Compound & Symmetry & Method & Result \\
\hline
cubic Ag$_{2}$SnH$_{6}$ & No. 225 & HSE06 & calculated electronic band gap 0.00 eV \\
trigonal ZrSi$_{2}$O$_{6}$ & No. 162 & RPA@r²SCAN & ΔH$_{f}$ -3.18 eV atom⁻¹ \\
trigonal ordered Mg$_{0.25}$Cd$_{0.5}$Hg$_{0.25}$Se & No. 156 & PET-MAD-S 1.6+D3(BJ) (machine-learned potential) & frequency of the lowest Γ-point optical mode (negative values denote imaginary frequencies) 25.46 cm-1; direction-averaged lattice contribution to the thermal conductivity at 300 K 1.604 W/mK; lattice contribution to the thermal conductivity normal to the c axis at 300 K 1.993 W/mK; c-axis lattice thermal conductivity at 300 K 0.827 W/mK; isotopically pure lattice thermal conductivity κ$_{pure}$ at 300 K, averaged over x, y and z 1.647 W/mK \\
cubic Na$_{3}$TaS$_{4}$ & No. 215 & PET-MAD-S 1.6 (machine-learned potential) & ΔH$_{f}$ -1.32 eV atom⁻¹ \\